{"formula": "AuAl", "sg": "P2₁/m", "case": "rearranged defect that replaces one Au with N, cell with β = 92°", "xc": "r2SCAN", "N offset from the closest perfect-lattice Au site [Å]": 1.24}